We ran harmonic transition-state theory on optB88-vdW//rev-vdW-DF2 on SiClF3_ads → SiF3_ads + Cl_ads on silicon-terminated tetragonal MoSi2(112) (remark: the same calculation in rev-vdW-DF2 missed its lab check on barriers) and found that its log10 of the forward rate constant in s⁻¹ at 200 °C is 6.1, its log10 of the forward rate constant in s⁻¹ at 300 °C is 7.1, its log10 of the forward rate constant in s⁻¹ at 400 °C is 7.9, its log10(k_rev/s⁻¹) at 300 °C, per site at unit coverages is -3.3 and its reactive sticking coefficient at 300 °C (log10) is -5.7.
When the reaction CF3CHCHC(CF3)O* → CF3CCHC(CF3)O* + H* on Al-terminated θ-CuAl2(001) is calculated with harmonic transition-state theory on r2SCAN+rVV10//rev-vdW-DF2 (remark: the same calculation in rev-vdW-DF2 missed its lab check on barriers), the log10 of the forward rate constant in s⁻¹ at 200 °C is -1.0, the log10 of the forward rate constant in s⁻¹ at 300 °C is 1.6, the log10 of the forward rate constant in s⁻¹ at 400 °C is 3.4 and the reactive sticking coefficient at 300 °C (log10) is 0.0.
We ran harmonic transition-state theory on RPBE//rev-vdW-DF2 on the reaction Me-amd* → CH3NC(CH2)NCH3* + H* on Si-terminated CoSi2(111) (Me-amd: N,N'-dimethylacetamidinate) and found that its log10 of the forward rate constant in s⁻¹ at 200 °C is 1.4, its log10 of the forward rate constant in s⁻¹ at 300 °C is 3.2, its log10 of the forward rate constant in s⁻¹ at 400 °C is 4.6 and its log10(k_rev/s⁻¹) at 300 °C, per site at unit coverages is 7.3.
When the surface reaction MoO2Cl2_ads → MoOCl2_ads + O_ads on single-crystal Mo(321) is calculated with harmonic transition-state theory on rev-vdW-DF2 (remark: this method missed its lab check on barriers; it probably has a faster way to split), the log10 of the forward rate constant in s⁻¹ at 200 °C is 10.3, the log10 of the forward rate constant in s⁻¹ at 300 °C is 10.8, the log10 of the forward rate constant in s⁻¹ at 400 °C is 11.2, the log10(k_rev/s⁻¹) at 300 °C, per site at unit coverages is 7.2 and the reactive sticking coefficient at 300 °C (log10) is 0.0.
When the bond scission of adsorbed SiCl2CH3 that gives SiClCH3* and Cl* on iridium (111) is calculated with harmonic transition-state theory on rev-vdW-DF2 (remark: this method missed its lab check on barriers), the log10 of the forward rate constant in s⁻¹ at 200 °C is 9.4, the log10 of the forward rate constant in s⁻¹ at 300 °C is 9.9, the log10 of the forward rate constant in s⁻¹ at 400 °C is 10.2 and the log10(k_rev/s⁻¹) at 300 °C, per site at unit coverages is 6.1.
We ran harmonic transition-state theory on rev-vdW-DF2 on Al(C2H5)2I* → Al(C2H5)2* + I* on Al/Sc-terminated Al3Sc(111) (remark: this method missed its lab check on barriers; an adsorbate has partly split; no saddle, as the path falls straight to the products) and found that its log10 of the forward rate constant in s⁻¹ at 200 °C is 11.8, its log10 of the forward rate constant in s⁻¹ at 300 °C is 11.9 and its log10 of the forward rate constant in s⁻¹ at 400 °C is 11.9.
When the reaction SiH2OC(CH3)(CHC(CH3)(O))* → acac* + SiH2* on Cu(111) (acac: acetylacetonate) is calculated with harmonic transition-state theory on r2SCAN+rVV10//rev-vdW-DF2 (remark: the same calculation in rev-vdW-DF2 missed its lab check on barriers), the log10 of the forward rate constant in s⁻¹ at 200 °C is 5.5, the log10 of the forward rate constant in s⁻¹ at 300 °C is 6.7, the log10 of the forward rate constant in s⁻¹ at 400 °C is 7.5 and the log10(k_rev/s⁻¹) at 300 °C, per site at unit coverages is 10.2.
When the reaction RuCp2* → Ru(cyclo[CCHCHCHCH])(Cp)* + H* on Ru(0001) precovered with 7.5 NH per nm² (1.59 nm² of surface per periodic cell) is calculated with harmonic transition-state theory on r2SCAN+rVV10//rev-vdW-DF2 (remark: the same calculation in rev-vdW-DF2 missed its lab check on clean surfaces' barriers; may be too fast, as any rise to the separated fragments isn't counted), the log10 of the forward rate constant in s⁻¹ at 200 °C is 9.9, the log10 of the forward rate constant in s⁻¹ at 300 °C is 10.4 and the log10 of the forward rate constant in s⁻¹ at 400 °C is 10.7.